Calculated properties

GaGeS₃ [R3̄] / r²SCAN+rVV10 / theoretical least direct gap 2.13 eV
cesium tribromide [Pnma] / r²SCAN+rVV10 / theoretical least direct gap 2.51 eV
AuCsF₃ [I4/mmm] / r²SCAN+rVV10 / theoretical least direct gap 0.91 eV
CuYOS [Cmme] / r²SCAN+D4 / theoretical least direct gap 1.50 eV
caesium borohydride [P4₂/nmc] / HSE06 / theoretical least direct gap 6.90 eV
Hf₂SiO₆ [Imm2] / HSE06 / theoretical least direct gap 5.24 eV
BiSrK [P6₃/mmc] / HSE06 / theoretical least direct gap 0.27 eV
RbTaWN4 [Pc] / HSE06 / theoretical least direct gap 2.55 eV / theoretical band gap with spin-orbit coupling 2.42 eV
Al₃In₂K₂F₁₃ [P1̄] / HSE06 / theoretical least direct gap 3.23 eV
Na2WO4 [Fd-3m] / HSE06 / theoretical least direct gap 6.82 eV
LuLi₂SbS₄ [C2] / HSE06 / theoretical least direct gap 1.24 eV / density 4.50 g/cm³ / energy above competing phases 22 meV/atom
ZnCN2 [I-4m2] / HSE06 / theoretical least direct gap 4.97 eV